First-principles data

According to LAK on r²SCAN geometries, an O atom (bonded to 2 In and 1 Zn at 1.87 to 2.05 Å) in amorphous InGaZnO4 (defect-free, quenched sample 5) (remark: such values missed their lab check; a learned potential made the glass) has an electric quadrupole coupling constant C_Q of the O-17 nucleus of 4.40 MHz.